Within rVV10, the Br_Se defect (site 1 of 2) in S3Se2Sn4Te3 [Pm, monoclinic] (1 out of 4) (remark: doubtful: it includes the strain energy of another functional's geometry) is found to have a substitutional energy of -0.84 eV.
The neutral Ag_i defect in AgGeSc [P31m, trigonal] (relative to the pure elements, supercell of 27 atoms) was studied in r²SCAN+D3(BJ)-ATM (remark: doubtful: it includes the strain energy of another functional's geometry), where its formation energy E_f equals 3.48 eV.
Within PBE+D3(BJ), HfS8SnW2 [Pmm2, orthorhombic] is found to have a mean density of states in a window of roughly ±0.4 eV centred on EF of 0.417 states/eV per atom.
Within PET-OMat-S (machine-learned potential), Al2Ga3Sb5 [Imm2, orthorhombic] is found to have an atomic volume of 30.1 Å³ per atom.
Within DFT-LDA, rutile O2Ti (110) (film 9.7 angstroms in thickness) is found to have an electron affinity of 6.36 eV. In the lab, O2Ti (rutile, P42/mnm) shows an electron affinity of 3.9 eV (approximate).
The Mg_Ca defect in CCa2O6Si [R32, rhombohedral] (1 out of 8) was studied in GGA-PBE, where its calculated widest DOS gap near the Fermi level EF equals 3.731 eV and its calculated electronic gap between occupied and empty levels equals 3.731 eV.
The C_N defect (site 5 of 8) in GeN8Si5 [Pm, monoclinic] (dopant: C, 6.25%) was studied in HSE06@PBE, where its calculated widest DOS gap near the Fermi level EF equals 3.042 eV, its calculated electronic gap between occupied and empty levels equals 1.914 eV, its total magnetization of the cell equals 1 μB and its maximum local spin moment equals 0.225 μB.
A neutral W-on-Ti antisite in TiWAl4 [Amm2] (36-atom cell, from the pure elements) was studied in PET-MAD-S 1.6 (machine-learned potential), where its formation energy E_f equals 1.55 eV.